According to HSE06 hybrid DFT, a defect pair of substitutional iron on the gallium site and substitutional tin on the gallium site in α-gallium mononitride (charge +1, spin 5/2, about Cs symmetry, nucleus: Ga with 4 N at 1.94 to 1.95 Å, 3.17 Å from the atom with the most spin, mean of 2 alike) has a ⁶⁹Ga quadrupolar coupling constant CQ of 3.47 MHz, a nuclear quadrupole coupling asymmetry η of 0.84, a Voronoi spin population of the atom of 0.009 electrons, an integrated s spin density inside the atomic PAW sphere of 0.002 electrons, a PAW-sphere p spin population of the atom of 0.004 electrons and a d-orbital spin population in the atom's PAW sphere of 0.004 electrons.

At the DD-PBE0 on HSE06 geometries level, a defect pair of substitutional chlorine on the oxygen site and substitutional zinc on the gallium site in beta-gallia (C2/m) (charge +1, spin 1/2, on the Ga site with 4 O at a mean 1.84 Å and the O site with 3 Ga at a mean 1.91 Å, about C1 symmetry, nucleus: Ga with 4 O at 1.82 to 1.88 Å, 3.12 Å from the atom with the most spin) shows a ⁶⁹Ga quadrupolar coupling constant CQ of 21.9 MHz and a Voronoi spin population of the atom of -0.004 electrons.